{"compound": "hydroxylated α-Al2O3(0001) surface with 15.3 bridging OH groups per nm²", "system": "W atom (in Cl4W; bonded to 4 Cl, and to O of the surface) of the adsorbed product of the step O-H* + WCl5 → O-WCl4* + HCl, surface coverage 0.73 nm⁻²", "method": "r²SCAN+rVV10", "remark": "the product may have lower forms", "shortest bond length W-Cl [Å]": 2.29, "longest bond length W-Cl [Å]": 2.37, "bond length W-O (to the surface) [Å]": 1.72, "height above the adsorbate-free surface's top heavy atom [Å]": 2.4}